1. HgMg2S2Te (P3m1, trigonal): DFT-HSE06 directionally averaged hole effective mass (harmonic mean) 0.274 m₀
2. YbCd2Sb2 (P-3m1, trigonal), neutral interstitial C atom, 30 atoms/cell: DFT-PBEsol density of states within about 0.4 eV of the Fermi energy 0.272 states/eV per atom
3. CdHg2Zn2Se5(100) surface (Imm2, orthorhombic), 4.2 Å thin film: HISS conduction band minimum below the vacuum level 3.57 eV
4. WTiMo2S8 (Pmm2, orthorhombic), Re-on-Mo substitution (site 2 of 2), substituted fraction x = 1/4: rVV10 density of states within about 0.4 eV of the Fermi energy 0.262 states/eV per atom